Calculated properties

HSE06 hybrid DFT gives a Li–Li defect pair (Li(Al)–Li(Al)) in wurtzite AlN (charge -1, spin 1/2, about C1 symmetry, nucleus: Al with 4 N at 1.86 to 1.95 Å, 1.95 Å from the atom with the most spin) (remark: the ground state is unsure; the isotropic part lacks core polarization) a principal ²⁷Al hyperfine value (smallest in size) of -5.12 MHz, a principal ²⁷Al hyperfine value (middle in size) of -9.73 MHz and a principal ²⁷Al hyperfine value (largest in size) of -10.9 MHz. HSE06 hybrid DFT gives Ir on Al's site in α-Al2O3 (space group R-3c) (charge -2, spin 1, about C3 symmetry, nucleus: Al with 6 O at 1.81 to 2.08 Å, 2.76 Å from the atom with the most spin, mean of 3 alike) (remark: this charge is never the stable one; the isotropic part lacks core polarization) a principal ²⁷Al hyperfine value (smallest in size) of -0.99 MHz, a principal ²⁷Al hyperfine value (middle in size) of -3.34 MHz and a principal ²⁷Al hyperfine value (largest in size) of -3.43 MHz.